Calculated properties

Compound	Symmetry	Method	Result
Ba2SnBi2	Immm	r²SCAN+rVV10	share of sunlight that a flat surface absorbs 53 %; plasmonic quality −ε1/ε2 at 555 nm 0.00; reflectance at 555 nm 49 %; transmittance of daylight through a film 10 nm thick 31 %; contrast of the reflectance between polarisations at 555 nm 35 points; ratio of the second-greatest to the greatest of the three principal plasma energies 0.64
platinum ditelluride	P-3m1, no. 164	r²SCAN+rVV10	share of sunlight that a flat surface absorbs 38 %; plasmonic quality −ε1/ε2 at 633 nm 0.07; reflectance at 633 nm 61 %; transmittance of daylight through a film 10 nm thick 16 %; contrast of the reflectance between polarisations at 633 nm 9 points; mean ε2 of the transitions between bands from 800 to 2500 nm 36.8
intermetallic CaMgGa	P-62m, no. 189	r2SCAN	share of sunlight that a flat surface absorbs 37 %; plasmonic quality −ε1/ε2 at 800 nm 0.10; reflectance at 800 nm 63 %; transmittance of daylight through a film 10 nm thick 25 %; contrast of the reflectance between polarisations at 800 nm 6 points
Sc2BiSb	R-3m	r2SCAN	share of sunlight that a flat surface absorbs 54 %; plasmonic quality −ε1/ε2 at 250 nm 0.16; reflectance at 250 nm 42 %; transmittance of daylight through a film 10 nm thick 27 %; contrast of the reflectance between polarisations at 250 nm 1 points
S phase (MgCuAl<sub>2</sub>)	-	r2SCAN	share of sunlight that a flat surface absorbs 31 %; plasmonic quality −ε1/ε2 at 300 nm 1.80; reflectance at 300 nm 76 %; transmittance of daylight through a film 10 nm thick 13 %; contrast of the reflectance between polarisations at 300 nm 6 points; ratio of the second-greatest to the greatest of the three principal plasma energies 0.98
strontium titanium tantalum sulfide SrTiTa<sub>2</sub>S<sub>6</sub>	P-31m, no. 162	r2SCAN	share of sunlight that a flat surface absorbs 60 %; plasmonic quality −ε1/ε2 at 633 nm 0.00; reflectance at 633 nm 38 %; transmittance of daylight through a film 10 nm thick 73 %; contrast of the reflectance between polarisations at 633 nm 28 points; mean ε2 of the transitions between bands from 800 to 2500 nm 7.7
BaMg2Ge2	I4/mmm	r2SCAN	share of sunlight that a flat surface absorbs 54 %; plasmonic quality −ε1/ε2 at 633 nm 0.00; reflectance at 633 nm 48 %; transmittance of daylight through a film 10 nm thick 24 %; contrast of the reflectance between polarisations at 633 nm 5 points; ratio of the second-greatest to the greatest of the three principal plasma energies 0.99
intermetallic KHgSn	P6<sub>3</sub>/mmc, no. 194	r²SCAN+rVV10	share of sunlight that a flat surface absorbs 56 %; plasmonic quality −ε1/ε2 at 1064 nm 0.00; reflectance at 1064 nm 35 %; transmittance of daylight through a film 10 nm thick 24 %; contrast of the reflectance between polarisations at 1064 nm 15 points
intermetallic Li<sub>9</sub>Hg	R-3m, no. 166	r2SCAN	share of sunlight that a flat surface absorbs 10 %; plasmonic quality −ε1/ε2 at 555 nm 6.47; reflectance at 555 nm 91 %; transmittance of daylight through a film 10 nm thick 65 %; contrast of the reflectance between polarisations at 555 nm 2 points; ratio of the second-greatest to the greatest of the three principal plasma energies 1
intermetallic LiHfPd<sub>2</sub>	Fm-3m, no. 225	r2SCAN	share of sunlight that a flat surface absorbs 34 %; plasmonic quality −ε1/ε2 at 350 nm 0.00; reflectance at 350 nm 39 %; transmittance of daylight through a film 10 nm thick 52 %; contrast of the reflectance between polarisations at 350 nm 0 points; ratio of the second-greatest to the greatest of the three principal plasma energies 1
Sc<sub>3</sub>CSb	Pm-3m, no. 221	r2SCAN	share of sunlight that a flat surface absorbs 54 %; plasmonic quality −ε1/ε2 at 633 nm 0.00; reflectance at 633 nm 36 %; contrast of the reflectance between polarisations at 633 nm 0 points; ratio of the second-greatest to the greatest of the three principal plasma energies 1
yttrium nickel phosphide YNiP	P-6m2, no. 187	r2SCAN	share of sunlight that a flat surface absorbs 52 %; plasmonic quality −ε1/ε2 at 633 nm 0.27; reflectance at 633 nm 56 %
intermetallic SrPtGa	Pnma, no. 62	r2SCAN	share of sunlight that a flat surface absorbs 43 %; plasmonic quality −ε1/ε2 at 633 nm 0.00; reflectance at 633 nm 47 %; share of daylight that a film 10 nm thick passes 31 %
Mo<sub>4</sub>TcSiB<sub>2</sub>	I4/mcm, no. 140	r2SCAN	share of sunlight that a flat surface absorbs 31 %; plasmonic quality −ε1/ε2 at 633 nm 0.65; reflectance at 633 nm 66 %; transmittance of daylight through a film 10 nm thick 27 %; contrast of the reflectance between polarisations at 633 nm 1 points; ratio of the second-greatest to the greatest of the three principal plasma energies 1
barium molybdenum nitride BaMoN<sub>2</sub>	P4/nmm, no. 129	r2SCAN	share of sunlight that a flat surface absorbs 61 %; transmittance of daylight through a film 200 nm thick 0.0 %; ratio of the second-greatest to the greatest of the three principal plasma energies 0.97; reflectance at 555 nm 32 %; plasmonic quality −ε1/ε2 at 555 nm 0.00; contrast of the reflectance between polarisations at 555 nm 10 points
palladium tantalum selenide PdTa<sub>2</sub>Se<sub>6</sub>	C2/m, no. 12	r²SCAN+rVV10	share of sunlight that a flat surface absorbs 63 %; plasmonic quality −ε1/ε2 at 633 nm 0.00; reflectance at 633 nm 36 %; transmittance of daylight through a film 10 nm thick 38 %; contrast of the reflectance between polarisations at 633 nm 12 points; mean ε2 of the transitions between bands from 800 to 2500 nm 6.8